According to harmonic transition-state theory on r²SCAN+rVV10//rev-vdW-DF2, the reaction CH3NHCCH2* → CH2CNHCH2* + H* on Ru(0001) (remark: the same calculation in rev-vdW-DF2 missed its lab check on barriers) has a log10 of the forward rate constant in s⁻¹ at 200 °C of 6.9, a log10 of the forward rate constant in s⁻¹ at 300 °C of 7.9, a log10 of the forward rate constant in s⁻¹ at 400 °C of 8.6 and a log10(k_rev/s⁻¹) at 300 °C, per site at unit coverages of 5.0.
According to harmonic transition-state theory on RPBE//rev-vdW-DF2, the reaction MoOCl4* + SiH3* → MoOCl3* + SiH3Cl* on Mo(321) (remark: only an estimate, as no saddle converged; further bonds break past the saddle) has a 200 °C forward rate constant per site at unit coverages, log10(k/s⁻¹) of 4.9, a 300 °C forward rate constant per site at unit coverages, log10(k/s⁻¹) of 6.3, a 400 °C forward rate constant per site at unit coverages, log10(k/s⁻¹) of 7.3 and a log10(k_rev/s⁻¹) at 300 °C, per site at unit coverages of 6.8.